Calculated properties

Crystal & Space group & Functional & Largest atomic magnetic moment [μB] & Magnetization [T] & min(E_non-FM) − EFM [meV per magnetic atom] \\
\hline
MnIn2O4 & Fd-3m & r2SCAN+U & 4.14 & 0.00 & -11 \\